compound; symmetry; system; method; spread in axial thermal expansivity (largest minus smallest) from 300 to 1600 K, by molecular dynamics with a foundation-model potential [ppm/°C]
Y5Hf3N8; R-3m; temperature: 1600; PET-MAD; 0.5
manganese tungstate; P2/c; temperature: 1600; PET-OMat; 6.8